Simulation summary

- Bi2MoO6 (space group Pca21), gap: own, wavelength: 633, height: 127: MPB, on r²SCAN minimum center-to-center spacing of two waveguides at a wavelength of 633 nm 646 nm